First-principles data

Task: estimate the r2SCAN+rVV10 result for the etch reaction ScF3(s) + THF(g) → ScF3(THF)(g) of ScF$_3$ (bulk) (Pm-3m).
Answer: net reaction energy per atom removed 2.23 eV

Task: estimate the DFT-PBEsol result for the band of the bend of OH bonded to two Al (mixed with the rock of CH3 bonded to Si; the lower in wavenumber of 2 such; 2 modes per cell) at the reacting site before the step O-H* + O-SiMe2(NMe2)* → (O)2SiMe2* + HNMe2 (earlier: SiMe2(NMe2)2 binds at O-H and loses NMe2 as HNMe2) on hydroxyl-terminated α-Al$_2$O$_3$(0001) (15.3 μ-OH/nm²) (1.4 nm² supercell) (remark: such values missed their lab check in r2SCAN+rVV10).
Answer: intensity-weighted average harmonic wavenumber 814 cm⁻¹

Task: estimate the PBEsol on rescaled r2SCAN geometries result for a free-standing 1.17 nm thick (10-10) film of Pd2Al3 (P-3m1) (10 atomic layers, both faces Al-terminated, 300 K, current along [0001]) (remark: not checked against measurements).
Answer: Sharvin conductance per width G$_{Sh}$/W at a Fermi-level offset of -0.2 eV 4.77 G₀/nm, Sharvin conductance per width G$_{Sh}$/W at a Fermi-level offset of -0.1 eV 4.74 G₀/nm, Sharvin conductance per width G$_{Sh}$/W at a Fermi-level offset of +0.1 eV 5.40 G₀/nm and Sharvin conductance per width G$_{Sh}$/W at a Fermi-level offset of +0.2 eV 5.86 G₀/nm

Q: What does binary-encounter-Bethe (BEB) theory on G0W0 levels//ωB97X-D3(BJ) give for gaseous GaCl3(NH3) (name: amminetrichlorogallium) (remark: not checked against measurements)?
A: The Maxwellian EII rate coefficient at kT_e = 2 eV is 3.3e-16 m³/s, the Maxwellian EII rate coefficient at kT_e = 3 eV is 3.1e-15 m³/s, the Maxwellian EII rate coefficient at kT_e = 5 eV is 2.2e-14 m³/s and the Maxwellian EII rate coefficient at kT_e = 10 eV is 1.1e-13 m³/s.